Computed values

the reaction cyclo[C(CH2CH3)CH2CH2CH2CH]* → cyclo[C(CH2CH3)CH2CH2CHCH]* + H* on Rh(100) by harmonic transition-state theory on rev-vdW-DF2 (remark: this method missed its lab check on barriers) => log10 of the rate constant of the forward reaction in s⁻¹ at 200 °C 11.2, log10 of the rate constant of the forward reaction in s⁻¹ at 300 °C 11.6, log10 of the rate constant of the forward reaction in s⁻¹ at 400 °C 11.8, log10(k$_{rev}$/s⁻¹) at 300 °C, per site at unit coverages 6.7, log10 of the reactive sticking coefficient at 300 °C 0.0